| compound | space group | functional | remark | computed band gap [eV] |
|---|---|---|---|---|
| In5GaAs2Sb4 | P3m1 | HISS+SOC | doubtful: so small a gap may close between the k-points | 0.09 |